Task: estimate the r2SCAN+rVV10 result for the reaction O(surface) + 2 HCl(g) → 2 Cl(surface) + H2O(g) on initially bare α-quartz SiO2(0001), closed by siloxane bridges, after replacing 3.5 O per nm² by 2 Cl each (1.44 nm² cell) (remark: not checked against measurements; a rebuilt layer, which a real surface needn't reach).
Answer: mean reaction energy between zero coverage and this coverage -0.47 eV and mean reaction energy between 2.8 nm⁻² and this coverage -0.68 eV

Q: What does PBEsol ΔSCF on r2SCAN+rVV10 geometries give for a surface Hf atom (bonded to 6 O and H; 1.6 Å below the adsorbate-free surface's top heavy atom) beside the adsorbed product of the step O-SiH2(NEt2)* + H2O → O-SiH2(OH)* + HNEt2 (earlier: SiH2(NEt2)2 binds at O-H and loses NEt2 as HNEt2) on hydroxylated monoclinic HfO₂ (-111) facet with 2.3 terminal OH and 2.3 μ-OH groups per nm² (coverage 0.76 per nm²) (remark: its lab check passed, but had no case like this; its calibration, in a metal, may not carry over; the product may have lower forms; less sure for a transition metal in a compound)?
A: The Hf 4f7/2 core ionization energy (relative to the vacuum level of the surface with no adsorbate, calibrated using one experimental peak) is 20.99 eV.